wurtzite GaN (P63mc), B on Ga's site next to a vacancy of Ga, charge -1, C1 symmetry, local vibrational mode: the 3rd highest of 6 found about its light atoms, in a phonon gap
functional: r²SCAN
squared amplitude of the normalised mass-weighted eigenvector on one N atom at a distance of 1.64 Å from the defect B: 0.24
squared amplitude of the normalised mass-weighted eigenvector on one N atom at a distance of 1.59 Å from the defect B: 0.21
fraction of the mode's kinetic energy localized on the defect's B atom: 0.15
squared amplitude of the normalised mass-weighted eigenvector on one N atom at a distance of 1.68 Å from the defect B: 0.13
squared amplitude of the normalised mass-weighted eigenvector on one N atom at a distance of 1.66 Å from the defect B: 0.13

c-BAs, Hᵢ center, charge 0, C3v symmetry, local vibrational mode: the 4th highest of 4, a bend or wag of H across its bond to B, 2-fold degenerate, in a phonon gap
functional: r²SCAN
fraction of the mode's kinetic energy localized on the defect's H atom: 0.46
mode kinetic energy fraction on the top contributor of 3 nearby B atoms: 0.08
fraction of the mode's kinetic energy on a nearby B atom (2nd largest contribution among 3 such atoms): 0.07
normalised kinetic energy distribution (KED) weight of the B atom contributing 3rd most to the mode out of 3 nearby: 0.07
mode KE fraction on one B (1.21 Å from defect H): 0.05

ZB InP, P_In-Mg_In, charge 0, C1 symmetry, local vibrational mode: the 3rd highest of 12 found about its light atoms
functional: r²SCAN
remark: further local modes may be missing; less sure, as it changed much with one k-point; may lie within the host's longitudinal optical band
kinetic energy fraction of the mode localized on the smaller contributor of the 2 P neighbors at 2.51 Å from the defect Mg: 0.06
mode KE fraction on one P (2.55 Å from defect Mg): 0.04
angle between ⟨110⟩ and the displacement of the defect P atom: 8 deg

monoclinic HfO₂ (P2₁/c), S_O-Ca_Hf, charge +4, at a 3-fold site of O, C1 symmetry, local vibrational mode: the 2nd highest of 3
functional: r²SCAN
remark: the structure may be metastable in r2SCAN
proportion of the vibrational mode's kinetic energy carried by an O neighbour 1.57 Å away from the S of the defect (greater share of 2 such neighbours): 0.41
fraction of the mode's kinetic energy localized on the defect's S atom: 0.23
fraction of the mode's kinetic energy on an O atom 1.57 Å from the defect's S (smaller fraction of 2 such atoms): 0.22

zinc-blende GaP (F-43m), N on P's site next to interstitial H, charge -1, C2v symmetry, local vibrational mode: the 2nd highest of 6
functional: r²SCAN
remark: the cell may be too small
fraction of the mode's kinetic energy localized on the defect's H atom: 0.96
fraction of the mode's kinetic energy localized on the defect's N atom: 0.03
angle between ⟨100⟩ and the displacement of the defect H atom: 1 deg

C-type Sc₂O₃, Zr_Sc-N_O, charge -2, C1 symmetry, local vibrational mode: the only one
functional: r²SCAN
remark: may lie within the host's longitudinal optical band
fraction of the mode's kinetic energy localized on the defect's N atom: 0.30
fraction of the mode's kinetic energy on a nearby O atom: 0.12
angle between ⟨100⟩ and the displacement of the defect N atom: 19 deg

wurtzite AlN, Nᵢ-Sc_Al, charge -3, Cs symmetry, local vibrational mode: the 3rd highest of 3, mostly of atoms other than the defect's N
functional: r²SCAN
modal KE fraction (N neighbor, 2.33 Å from defect N): 0.73
fraction of the mode's kinetic energy on a nearby Al atom: 0.13
fraction of the mode's kinetic energy localized on the defect's N atom: 0.05
modal KE fraction (N neighbor, 2.32 Å from defect N): 0.04

zinc-blende AlAs (F4̄3m), V_As-C_As, charge +2, Cs symmetry, local vibrational mode: the 6th highest of 8, in a phonon gap
functional: r²SCAN
remark: the structure may be metastable in r2SCAN
squared amplitude of the normalised mass-weighted eigenvector on one Al atom at a distance of 1.95 Å from the defect C: 0.26
proportion of the vibrational mode's kinetic energy carried by an Al neighbour 2.03 Å away from the C of the defect (greater share of 2 such neighbours): 0.12
fraction of the mode's kinetic energy localized on the defect's C atom: 0.10
fraction of the mode's kinetic energy on an Al atom 2.03 Å from the defect's C (smaller fraction of 2 such atoms): 0.10
mode kinetic energy fraction on the larger contributor of 2 nearby As atoms: 0.08
fractional contribution of a nearby arsenic atom to the kinetic energy of the mode (lesser of 2 such contributions): 0.07

hexagonal La2O3 (P-3m1), Al on La's site next to interstitial H, charge +1, C1 but nearly Cs symmetry, local vibrational mode: the highest of 7, mainly a stretch of O-H
functional: r²SCAN
fraction of the mode's kinetic energy localized on the defect's H atom: 0.94
squared amplitude of the normalised mass-weighted eigenvector on one O atom at a distance of 0.97 Å from the defect H: 0.06
angle between the c axis and the displacement of the defect H atom: 46 deg

ZB GaAs, Hᵢ-B_Ga, charge -1, C3v symmetry, local vibrational mode: the 2nd highest of 4, a bend or wag of H across its bond to B, 2-fold degenerate
functional: r²SCAN
fraction of the mode's kinetic energy localized on the defect's H atom: 0.98

rhombohedral AlLaO₃, Hᵢ center, charge -1, Ci symmetry, local vibrational mode: the 2nd highest of 3
functional: r²SCAN
fraction of the mode's kinetic energy localized on the defect's H atom: 0.92
proportion of the vibrational mode's kinetic energy carried by an O neighbour 2.10 Å away from the H of the defect (greater share of 2 such neighbours): 0.03
fraction of the mode's kinetic energy on an O atom 2.10 Å from the defect's H (smaller fraction of 2 such atoms): 0.03
angle between the c axis and the displacement of the defect H atom: 41 deg

bixbyite In₂O₃, Oᵢ-Oᵢ, charge -2, C1 symmetry, local vibrational mode: the 5th highest of 5
functional: r²SCAN
remark: may lie within the host's longitudinal optical band
modal KE fraction (O neighbor, 2.64 Å from defect O): 0.24
kinetic energy distribution (KED) fraction of the mode for the defect O nearest In: 0.12
fraction of the mode's kinetic energy on a nearby O atom: 0.06
modal KE fraction (O neighbor, 2.63 Å from defect O): 0.05